EAM (force field) predicts that D022 tantalum trialuminide (remark: without LO-TO splitting) has a highest Γ-point phonon frequency of 277 cm^-1.
LDA gives monoclinic In₃TeSeS (Cm, No. 8) (at a pressure of 3 GPa) (remark: doubtful: the gap is so narrow that the bands may be inverted) a hole conductivity effective mass (directional harmonic mean) of 0.159 m_e.
PET-OMAD-S (machine-learned potential) predicts that monoclinic ordered HgSiS₁.₅Te₁.₅ (C2/m, No. 12) (remark: doubtful: it includes the strain energy of another functional's geometry) has an E_f of -0.1 eV per atom.
r2SCAN predicts that WMoSe4 (P-6m2) has an electron effective mass m* of 0.49 m_e.